Calculated properties

Calculations on Ca$_2$TaHfO$_6$ (space group R3) with MACE-MPA-0 (machine-learned potential) yield an elastic constant C44 of 71.27 GPa, a Poisson's ratio (Hill average) of 0.327, a longitudinal speed of sound in a polycrystal of 5.669 km/s, a transverse speed of sound in a polycrystal of 2.875 km/s and an elastic Debye temperature of 407.6 K. With SevenNet-l3i5 (machine-learned potential), we obtain for CdCoO$_2$ (space group P4/nmm) (remark: not the ground state) an elastic constant C44 of 37.84 GPa, a Poisson's ratio (Hill average) of 0.379, a longitudinal speed of sound in a polycrystal of 5.333 km/s, a transverse speed of sound in a polycrystal of 2.352 km/s and an elastic Debye temperature of 344.2 K. With MEAM (force field), we obtain for TiNi$_4$Al$_5$ (space group P4/mmm) (remark: doubtful: it relaxed to a cell whose proportions differ from the given one's by over 8%) an elastic constant C44 of 104.7 GPa, a Poisson's ratio (Hill average) of 0.282, a longitudinal speed of sound in a polycrystal of 6.957 km/s, a transverse speed of sound in a polycrystal of 3.831 km/s and an elastic Debye temperature of 541.3 K. With PET-OMAD-S (machine-learned potential), we obtain for Cs$_6$BiSbS$_6$ (space group R3m) an elastic constant C44 of 7.36 GPa, a Poisson's ratio (Hill average) of 0.329, a longitudinal speed of sound in a polycrystal of 1.885 km/s, a transverse speed of sound in a polycrystal of 0.952 km/s and an elastic Debye temperature of 96.03 K. Calculations on Sc$_2$Rh$_4$ZnAl (space group P4/mmm) with MACE-MPA-0 (machine-learned potential) yield an elastic constant C44 of 87.32 GPa, a Poisson's ratio (Hill average) of 0.303, a longitudinal speed of sound in a polycrystal of 5.694 km/s, a transverse speed of sound in a polycrystal of 3.026 km/s and an elastic Debye temperature of 406.8 K. With PET-OMat-S (machine-learned potential), we obtain for Pt3Co4Ge4 (space group P3m1) an elastic constant C44 of 29.20 GPa, a Poisson's ratio (Hill average) of 0.389, a longitudinal speed of sound in a polycrystal of 4.117 km/s, a transverse speed of sound in a polycrystal of 1.756 km/s and an elastic Debye temperature of 243.8 K. With PET-OMat-S (machine-learned potential), we obtain for FeCoZn (space group P6$_3$/mmc) an elastic constant C44 of 13.49 GPa and a Poisson's ratio (Hill average) of 0.384. Calculations on CuSiP$_2$ (space group I$\bar{4}$2d) with PET-OMAD-S (machine-learned potential) yield an elastic constant C44 of 22.04 GPa and a Poisson's ratio (Hill average) of 0.422. With MACE-MPA-0 (machine-learned potential), we obtain for MnAl$_2$Si (space group P6$_3$/mmc) an elastic constant C44 of 73.76 GPa, a Poisson's ratio (Hill average) of 0.297, a longitudinal speed of sound in a polycrystal of 7.325 km/s, a transverse speed of sound in a polycrystal of 3.934 km/s and an elastic Debye temperature of 550.6 K. With MACE-MPA-0 (machine-learned potential), we obtain for SrHfTeO$_6$ (space group P312) an elastic constant C44 of 34.54 GPa, a Poisson's ratio (Hill average) of 0.288, a longitudinal speed of sound in a polycrystal of 4.997 km/s, a transverse speed of sound in a polycrystal of 2.726 km/s and an elastic Debye temperature of 364.8 K. With SevenNet-0 (machine-learned potential), we obtain for InAlS2 (space group R-3m) an elastic constant C44 of 14.07 GPa, a Poisson's ratio (Hill average) of 0.312, a longitudinal speed of sound in a polycrystal of 4.391 km/s, a transverse speed of sound in a polycrystal of 2.294 km/s and an elastic Debye temperature of 278.0 K. Calculations on Pb$_3$SnCd$_2$S$_6$ (space group P$\bar{3}$m1) with MACE-MPA-0 (machine-learned potential) yield an elastic constant C44 of 25.51 GPa, a Poisson's ratio (Hill average) of 0.353, a longitudinal speed of sound in a polycrystal of 3.571 km/s, a transverse speed of sound in a polycrystal of 1.702 km/s and an elastic Debye temperature of 196.3 K. Calculations on Pb$_2$As$_2$S$_3$Po$_2$ (space group P$\bar{3}$m1) with LDA yield an elastic constant C44 of 24.59 GPa and a Poisson's ratio (Hill average) of 0.275. Calculations on Sc2MnRh3 (space group P-3m1) with PET-OMat-S (machine-learned potential) yield an elastic constant C44 of 60.94 GPa, a Poisson's ratio (Hill average) of 0.295, a longitudinal speed of sound in a polycrystal of 5.279 km/s, a transverse speed of sound in a polycrystal of 2.846 km/s and an elastic Debye temperature of 376.1 K. Calculations on La$_2$Zn$_2$SiGe (space group P$\bar{6}$m2) with PET-OMat-S (machine-learned potential) yield an elastic constant C44 of 57.95 GPa, a Poisson's ratio (Hill average) of 0.208, a longitudinal speed of sound in a polycrystal of 4.820 km/s, a transverse speed of sound in a polycrystal of 2.925 km/s and an elastic Debye temperature of 338.5 K. Calculations on NiPdSi$_2$ (space group P4mm) with MACE-MPA-0 (machine-learned potential) yield an elastic constant C44 of 69.47 GPa and a Poisson's ratio (Hill average) of 0.341.